DFT results

1. AlTeBr3Cl4 (P2_13): HSE06+D3 formation energy -1.01 eV per atom